Computed values

With r2SCAN+rVV10, we obtain for the reaction Zr-O + NH3 → Zr-NH2 + H-O of one molecule with one Zr-O bond in amorphous Zr2Al2O7 (at one 2.17 Å bond picked for a low transition state, with the attacked Zr bonded to 7 O, and the leaving O to 1 Al and 2 Zr at angles of 99° and 138° to the bond, at the transition state) (remark: a learned potential made the glass; the attacked bond doesn't fully break) a Bader charge on the attacked Zr atom of 2.64 e, a q_Bader(leaving O) of -1.44 e, an atoms-in-molecules (AIM) net charge of the molecule's nitrogen of -1.48 e and an AIM charge on the hydrogen atom being transferred of 0.60 e.
With optB88-vdW//rev-vdW-DF2, we obtain for the reaction Al(C2H5)Br2* → AlBr2* + C2H5* on Al-terminated D023-ZrAl3(110) (remark: this method puts whole depositions too far uphill) a ΔE of reaction with adsorbates at infinite separation of 0.25 eV.
Calculations on Pca21-phase Hf0.5Zr0.5O2 doped with 6.25% Al and 3.12% Ti (cation-site basis) and containing 1.56% compensating O vacancies (O-site basis) (stress-free, single Zr15Hf14Al2TiO63 special quasirandom structure, collective polarization reversal through the nonpolar tetragonal intermediate) with r2SCAN+rVV10 (remark: not checked against measurements; the tetragonal structure is distorted) yield a polarization reversal barrier of 55.5 meV per formula unit, an energy of the polarization-reversed state with respect to the starting state, for a fixed dopant arrangement of 44.1 meV per formula unit and a spontaneous polarization Ps (half the switched charge along c) of 42.6 μC cm⁻².
Calculations on the gas-phase ligand exchange SiH(N(CH3)2)3 + Zn(C2H5)2 → Si(CH2CH3)(N(CH3)2)3 + ZnH(C2H5) with transition-state theory with Eckart tunneling on PBE0-D3(BJ)//ωB97X-D3(BJ) (remark: not checked against measurements) yield a log10 of the bimolecular rate constant in cm³/(molecule·s) at 100 °C (high-pressure limit) of -30.7, a log10 of the bimolecular rate constant in cm³/(molecule·s) at 200 °C (high-pressure limit) of -27.8, a log10 of the bimolecular rate constant in cm³/(molecule·s) at 300 °C (high-pressure limit) of -25.9 and a log10 of the bimolecular rate constant in cm³/(molecule·s) at 400 °C (high-pressure limit) of -24.6.
With r2SCAN, we obtain for a Be dopant on a Zr site in baddeleyite (zirconium(IV) oxide) (charge -2, C1 symmetry, local vibrational mode: the 2nd highest of 2) (remark: its lab check passed, but had no case like this; may lie within the host's longitudinal optical band) a ν_harm of 853 cm^-1 and a harmonic frequency ω with an O atom 1.55 Å away from the defect's Be labeled as ¹⁸O instead of ¹⁶O of 839 cm^-1.
Calculations on a vanadium dopant on a Ga site in rhombohedral IGZO (ZnInGaO4) (R3m) (ordered approximant, net defect charge +2 e, 1×10²⁶ defects/m³, e-ph scattering omitted) with HSE06 (partly with r2SCAN force constants) + T-matrix and Boltzmann transport (remark: the same calculation in r2SCAN missed its lab check on dopants that give free carriers; the real, disordered material conducts heat much less well) yield an average mass-only phonon-defect scattering rate at 1.5 THz of 0.036 ns⁻¹.
With PBEsol on HSE06 geometries, we obtain for the N-W pair (N_O–W_Hf) in hafnium zirconate (HfZrO4) (Pc) (polar orthorhombic phase, Hf and Zr in alternate (001) planes, charge 0, spin 1/2, on the O site with 2 Hf and 1 Zr at a mean 2.11 Å, about C1 symmetry, nucleus: O with 1 W at 1.99 Å and 2 Zr at 2.06 to 2.20 Å, 1.99 Å from the atom with the most spin) an isotropic part of the ¹⁷O hyperfine tensor of 1.52 MHz, an A_dip(¹⁷O) (A∥ = A_iso + 2A_dip) of -5.44 MHz, a quadrupolar coupling constant χ of oxygen-17 of -3.01 MHz and a Voronoi atomic spin population ρ of 0.055 electrons.
Calculations on a Ga atom (bonded to 4 O; 3.32 Å from the defect) at interstitial H (charge -1; as a hydroxyl; nearest metals Zn at 2.7 Å, In at 2.7 Å, In at 3.1 Å, Zn at 3.2 Å and Ga at 3.3 Å) in amorphous InGaZnO_x (In/Ga/Zn molar ratio 1/4/1) with r2SCAN (remark: such values missed their lab check; a learned potential made the glass; metals trap two of the electrons, and in HSE06 such forms are almost never as stable as charge +1) yield a gallium-71 quadrupolar coupling C_Q of 22.5 MHz and an asymmetry parameter η of the electric field gradient tensor of 0.78.
With PBEsol on r2SCAN geometries, we obtain for dissolved Cu in cubic metallic silver (Ag) (Fm-3m) (remark: the same calculation in r2SCAN missed its lab check on differences between solutes) an equilibrium activation enthalpy of vacancy-assisted diffusion, with its most stable site as the zero of energy of 1.69 eV.
Calculations on the S-S pair (S_N–S_N) in aluminium nitride (AlN) (global-minimum configuration found for each charge state) with HSE06 (remark: its two charges lie on unlike sites or axes; not checked against measurements) yield an ε(0/-1) − E_VBM at ΔV/V = -1.5% (hydrostatic) of 5.554 eV, an ε(0/-1) − E_VBM at ΔV/V = +1.5% (hydrostatic) of 5.415 eV, a (0/-1) charge transition level above the VBM at -2% biaxial strain in the (001) plane of 5.811 eV, a (0/-1) charge transition level above the VBM at +2% biaxial strain in the (001) plane of 5.149 eV, a Fermi level above EV at which the stable charge state changes between 0 and -1, for the lowest-energy defect orientation at -1% strain under uniaxial stress along [100] of 5.543 eV and a Fermi level above EV at which the stable charge state changes between 0 and -1, for the lowest-energy defect orientation at +1% strain under uniaxial stress along [100] of 5.445 eV.
With HSE06, we obtain for Sb on S's site in Ge4SeS3 (P-1) (an ordered alloy, on the 2i site with 3 Ge neighbours at a mean 2.44 Å) (remark: this charge state isn't settled) a nearest-neighbor Sb-Se distance (charge state +3) of 2.62 angstrom, a displacement of Sb from the lattice site in charge state +3 of 0.75 angstrom, a nearest-neighbor Sb-Se distance (charge state +2) of 2.66 angstrom and a displacement of Sb from the lattice site in charge state +2 of 0.60 angstrom.
With harmonic transition-state theory on RPBE//rev-vdW-DF2, we obtain for Rh(acac)3(ads) → Rh(CH3C(O)CHC(CH2)O)(acac)2(ads) + H(ads) on CO-precovered Rh(211) (5.6 CO/nm²) (1.78 nm² cell, acac: acetylacetonate) (remark: may be too fast, as any rise to the separated fragments isn't counted; the reactant is unbound in this method, so this means little) a log10 of the forward rate constant in s⁻¹ at 200 °C of 8.5, a log10 of the forward rate constant in s⁻¹ at 300 °C of 9.2 and a log10 of the forward rate constant in s⁻¹ at 400 °C of 9.8.
With B2GP-PLYP-D3(BJ)//ωB97X-D3(BJ), we obtain for the gas-phase dissociative ionization e⁻ + YEt2(NH2) → YEt2 + NH2⁺ + 2 e⁻ (remark: not checked against measurements) a thermochemical threshold at 0 K of 15.37 eV.
Calculations on cleavage through a sheet of Co on Ru sites in the (0001) plane of hexagonal elemental ruthenium (Ru) (P63/mmc) (Co areal density 7.9 nm⁻², i.e. 1 per 2 in-plane primitive cells, uncharged cell, interlayer spacing 2.13 Å at the cut) with r2SCAN yield a traction at a rigid opening displacement of 2.2 Å of 6.86 GPa.
With transition-state theory on rev-vdW-DF2//r2SCAN+rVV10, we obtain for the reaction SiH4(g) → SiH3* + H* (dissociative adsorption; SiH3 goes to the P atom and H to the In atom) at two bonded surface atoms (bare In and bare P) on clean InP(111)A-2×2 (1.80 nm² cell) (remark: r2SCAN+rVV10 missed its lab check on barriers) a log10 of the number of barrier crossings per second per free site from the gas at 1 Torr, 400 °C of -3.7, a log10 of the number of barrier crossings per second per free site from the gas at 1 Torr, 550 °C of -2.4 and a log10 of the number of barrier crossings per second per free site from the gas at 1 Torr, 700 °C of -1.5.
With PBEsol on rescaled r2SCAN geometries, we obtain for F trapped at a vacancy of W in hexagonal tungsten monocarbide (WC) (P-6m2) (F uptake from HF with H2 evolution, at a site bordered by 2 W and 6 C, counting the cost of creating the vacancy by moving one W to its elemental phase) (remark: not checked against measurements) an E_sol (no ZPE) of 8.52 eV and a zero-point-corrected dissolution energy (zero-point term from r²SCAN) of 8.49 eV.
With r2SCAN, we obtain for N on Se's site next to P on Se's site in 2H-WSe2 (P63/mmc) (2H polytype, at the measured lattice, charge 0, C1 symmetry) a ⟨d(N–W)⟩ over 3 W neighbors of the defect N of 1.996 angstrom, a ⟨d(P–W)⟩ over 3 W neighbors of the defect P of 2.411 angstrom and a total spin magnetic moment of 0 Bohr magnetons.
Calculations on one impact of a neutral 25 eV Kr atom on adsorbate-free buckled-dimer Si(100)-p(2×2) surface (normal incidence, impact parameters 1.79 Å to top-layer Si and 0.84 Å to Si at depth 1.4 Å, slab at 0 K, depth measured from the topmost host atom, positive inward) with r2SCAN molecular dynamics (remark: one trajectory, not a mean) yield a rise in potential energy 50.7 fs into the simulation of 7.63 eV, a rise in potential energy 57.9 fs into the simulation of 8.39 eV, a rise in potential energy 125.9 fs into the simulation of 15.72 eV, a rise in potential energy 251.9 fs into the simulation of 14.78 eV, a rise in potential energy 347.9 fs into the simulation of 11.75 eV and a rise in potential energy 419.9 fs into the simulation of 9.48 eV.
Calculations on the In-Li pair (In_Ga–Li_Ga) in gallium mononitride (GaN) (charge -1, spin 1/2, about Cs symmetry, nucleus: Li with 4 N at 1.95 to 2.36 Å, part of the defect, 2.36 Å from the atom with the most spin) with PBEsol on HSE06 geometries yield a contact hyperfine coupling to the lithium-7 nucleus of -2.58 MHz, an axial component b of the ⁷Li hyperfine tensor (A∥ = A_iso + 2b) of 1.62 MHz, a ⁷Li quadrupole coupling constant (QCC) of -0.31 MHz and a Voronoi atomic spin population ρ of 0.016 electrons.
With r2SCAN with HSE06 band edges, we obtain for an interstitial Mo atom in rhombohedral lanthanum aluminium oxide (R-3c) (Δμi = 0 for all elements, relative to the elemental phases) (remark: a lower state may be missing; not checked against measurements) a midgap formation energy of 8.48 eV and a most stable charge state with the Fermi level at midgap of 2 e.
Calculations on an ordered monolayer of the carboxylic acid C5H10O2 (R-COOH → RCOO* + ½ H2, R = butyl) on bare β-Mo2N(001) with r2SCAN+rVV10 on rev-vdW-DF2 geometries (remark: not checked against measurements; r2SCAN+rVV10's magnetism here may be an artefact; the uncoated surface has a lower, rebuilt form; a small difference, which magnifies errors) yield a reaction energy per additional molecule as coverage goes from 3.69 to 5.54 nm⁻² (negative if favourable) of -2.8 eV.
With rev-vdW-DF2, we obtain for the band of the symmetric Si-C stretch of CH3 bonded to Si (one mode per cell) at the reacting site after the step SiMe3(NMe2) → SiMe3* + NMe2* on clean InAs(110) slab (cell area 1.6 nm²) (remark: the product may have lower forms) an average bond length for the stretching mode of 1.880 angstrom.
Calculations on a Zn atom (bonded to 2 C, and to Ge of the surface) of intact adsorbed ZnEt2 on bare Si0.5Ge0.5(100), with buckled dimers (p(2×2)) (coverage 0.82 per nm²) with r2SCAN+rVV10 (remark: one random arrangement of the alloy; at best metastable, as a reacted form is lower) yield a Zn–C bond length of 1.95 angstrom, a Zn–Ge(surf) bond length of 2.79 angstrom and a Δz above the uppermost heavy atom of the adsorbate-free surface of 1.5 angstrom.
With collision-limit rate theory on ωB97M-V//ωB97X-D3(BJ), we obtain for the insertion reaction Nb(CH3)3Cl2 + SiCl2 → Nb(SiCl3)(CH3)3Cl in the gas phase (remark: this method missed its lab check on rates; no saddle was found, and the real rate may be far lower; may be far slower at low pressure) an upper bound on log10 k_HPL at 100 °C (k in cm³/molecule/s) of -9.6, an upper bound on log10 k_HPL at 200 °C (k in cm³/molecule/s) of -9.5, an upper bound on log10 k_HPL at 300 °C (k in cm³/molecule/s) of -9.5 and an upper bound on log10 k_HPL at 400 °C (k in cm³/molecule/s) of -9.5.
Calculations on interstitial S (S_i) diffusion in trigonal tantalum heminitride (Ta2N) (P-31m) (resting configuration: S on an N site, N pushed out, highest-energy saddle for in-plane (001) diffusion, S bonded to 6 Ta and 2 N, Ta atoms shifted from lattice positions) with r2SCAN yield a q_Bader(S) of -1.24 e and a S Bader volume of 15.2 Å³.
With LAK on r2SCAN geometries, we obtain for GaAlAs2 in the P-4m2 structure with 12.5% Mg occupancy of the Al sublattice (1.4×10²¹ cm⁻³) (periodically doped ordered alloy, neutral impurities, r2SCAN cell parameters from before doping, excluding SOC) (remark: the same calculation in HSE06 missed its lab check) a BM shift (undoped host, RBA, same hole density p) of 0.330 eV, a conductivity effective mass of the undoped host with the same number of holes in the rigid-band model of 0.526 m₀ and an unscreened free-carrier plasma energy from rigid emptying of the undoped host's valence bands to the same hole concentration of 1.89 eV.
Calculations on interstitial H in amorphous In-Al-Zn oxide (In:Al:Zn = 3:1:2) (154-atom sample no. 6) with HSE06 (relaxed in HSE06) + transition-state theory with r2SCAN prefactors (remark: a learned potential made the glass; the activation energy is too high, to judge by measurements on In-Ga-Zn oxides) yield a lg(D / cm² s⁻¹) at 100 °C for q = +1 of -15.5, a lg(D / cm² s⁻¹) at 200 °C for q = +1 of -12.7, a lg(D / cm² s⁻¹) at 300 °C for q = +1 of -10.8 and a lg(D / cm² s⁻¹) at 400 °C for q = +1 of -9.5.
With PBEsol, we obtain for a single manganese adatom at the B-type step edge, with its triangular microfacet, on iridium (111) (remark: the same calculation in r2SCAN+rVV10 missed its lab check on barriers) an Ea for hopping on the upper terrace of 0.202 eV, a step-edge diffusion barrier (hopping along the step's foot) of 0.457 eV, a step-descent barrier by hopping, from the upper step edge of 0.440 eV, an EES (hopping), descent saddle relative to terrace saddle of 0.269 eV, an Eex for descent of the step (from the upper edge) of 0.909 eV and an Ehrlich–Schwoebel barrier for exchange (step-descent saddle energy minus terrace saddle energy) of 0.738 eV.
With rev-vdW-DF2, we obtain for adsorbed SiFCH3 on the silicon-terminated (210) surface of HfSi (indexed with b < c < a) a minimum Si(ads)-Si(surf) bond distance of 2.45 angstrom, a d(Si_ads–Hf_surf), shortest of 2.62 angstrom, a d(F_ads–Hf_surf), shortest of 2.21 angstrom, a C-H bond length of the adsorbed species of 1.10 angstrom, a C-Si bond length of the adsorbed species of 1.88 angstrom and a Si-F bond length of the adsorbed species of 1.81 angstrom.
Calculations on an Co atom inserted into amorphous Y2Si2O7 (net charge +3, Fermi energy at midgap, cell average over ground-state sites) with HSE06 on r2SCAN geometries (remark: not checked against measurements; a learned potential made the glass) yield a solution energy relative to a free Co atom of -1.12 eV.
With PBEsol, we obtain for the band of the symmetric In-O stretch of OH bonded to three In (mixed with the In-O stretch of OH bonded to Hf and In; one mode per cell) at the reacting site after the step O-H* + HfCl4 → O-HfCl3* + HCl on hydroxylated bixbyite In2O3(111) slab carrying 3.4 bridge-bonded OH per nm² (cell area 1.8 nm²) (remark: such values missed their lab check in r2SCAN+rVV10; the product may have lower forms; less sure, as it couples to atoms that were held) a ν̃_harm of 395 cm^-1.
Calculations on the band of the Hf-N stretch of NH2 bonded to Hf (mixed with the rock of NH2 bonded to Hf and Si; one mode per cell) at the reacting site after the step N-HfCl3* + NH3 → N-HfCl2(NH2)* + HCl (earlier: HfCl4 binds at N-H and loses Cl as HCl) on β-Si3N4(0001) with 6.0 NH2/nm² and 6.0 NH/nm² (cell area 1.5 nm²) with r2SCAN+rVV10 (remark: not checked against measurements; the product may have lower forms; less sure, as it couples to atoms that were held) yield a surface-normal component of the infrared intensity per cell of 0.9 km/mol.